aqueous cleavage of the Si-Si bond of SiH(OSiH3)(SiH3)-SiH3 (a cluster model of silicon's native oxide) by water (helped by H3PO4), 3 additional explicit water molecules, 1 M etchant, associative mechanism | LC-ωPBE-D3(BJ)/SMD//B3LYP-D4 (remark: this method missed its lab check) | free energy of activation ΔG_act (25 °C, max. rise from reactants or any prior minimum) 134.6 kJ mol⁻¹ | lg(k/s⁻¹) per bond from Eyring theory at 25 °C and c(etchant) = 1 mol/L -10.8
attack of HF(aq) that breaks the Si–N bond of SiF3-NHSiH3 (a cluster representing silicon nitride), 6 additional explicit water molecules, 1 M etchant, associative mechanism | ωB97M-V/SMD//B3LYP-D4 (remark: this method missed its lab check; ωB97M-V's Si-N barriers are far below those from measured etch rates) | free energy of activation ΔG_act (25 °C, max. rise from reactants or any prior minimum) 38.4 kJ mol⁻¹ | lg(k/s⁻¹) per bond from Eyring theory at 25 °C and c(etchant) = 1 mol/L 6.1
OH⁻/N(CH3)4⁺ etching of the Si-H bond of SiF3-H in water, associative alternative to the most favorable pathway found, 1 M etchant as a preformed complex, 3 added explicit waters | r2SCAN-D4/SMD//B3LYP-D4 (remark: this method missed its lab check; rough, as a constrained structure stands in for a saddle) | free energy of activation ΔG_act (25 °C, max. rise from reactants or any prior minimum) 86.5 kJ mol⁻¹
the aqueous cleavage of the Ta-O bond of TaO(OH)2-OTaO(OH)2 (a cluster model of Ta2O5) by F⁻, 2 further explicit waters, etchant at 1 mol/L, a path on which the metal first binds the new group | LC-ωPBE-D3(BJ)/SMD//B3LYP-D4 (remark: this method missed its lab check; rough, as its top isn't a saddle; the metal has fewer neighbors than in many solids, so may react far more easily than its film; the metal may hold too few waters; ωB97M-V's barriers on metals are below measured ones; forms with a further bridge, which can be much lower, were left out) | free energy of activation ΔG_act (25 °C, max. rise from reactants or any prior minimum) 40.7 kJ mol⁻¹ | lg(k/s⁻¹) per bond from Eyring theory at 25 °C and c(etchant) = 1 mol/L 5.7
Si-N cleavage reaction in silicon nitride wet etching by aqueous OH⁻ (model cluster Si(OH)3-NHSiH3), no further explicit waters, etchant at 1 mol/L, associative path | DLPNO-CCSD(T)/CBS//B3LYP-D4 plus ωB97M-V/SMD solvation (remark: this method missed its lab check; with so few waters the barrier may be far off; ωB97M-V's Si-N barriers are far below those from measured etch rates) | free energy of activation ΔG_act (25 °C, max. rise from reactants or any prior minimum) 71.1 kJ mol⁻¹ | lg(k/s⁻¹) per bond from Eyring theory at 25 °C and c(etchant) = 1 mol/L 0.3
the aqueous cleavage of the Si-O bond of Si(OH)2F-OSi(OH)3 (a cluster model of SiO2) by HF2⁻, 2 further explicit waters, etchant at 1 mol/L, associative path | PBE0-D3(BJ)/SMD//B3LYP-D4 (remark: this method missed its lab check) | free energy of activation ΔG_act (25 °C, max. rise from reactants or any prior minimum) 48.1 kJ mol⁻¹ | lg(k/s⁻¹) per bond from Eyring theory at 25 °C and c(etchant) = 1 mol/L 4.4
acidic hydrolysis of Si(OH)3-F with H3O⁺ in aqueous solution (Si–F bond scission), 4 additional explicit H₂O, etchant at 1 mol L⁻¹, alternative pathway (associative) rather than the lowest found | ωB97M-V/SMD//B3LYP-D4 (remark: this method missed its lab check; probably too high, as the hydronium must stay beside the bond) | free energy of activation ΔG_act (25 °C, max. rise from reactants or any prior minimum) 91.2 kJ mol⁻¹
Si–O bond cleavage in Si(OH)2F-OSi(OH)3 (a cluster model of SiO2) by HF in aqueous solution, 4 additional explicit H₂O, etchant at 1 mol L⁻¹, alternative pathway (associative) rather than the lowest found | r2SCAN-D4/SMD//B3LYP-D4 (remark: this method missed its lab check) | free energy of activation ΔG_act (25 °C, max. rise from reactants or any prior minimum) 32.5 kJ mol⁻¹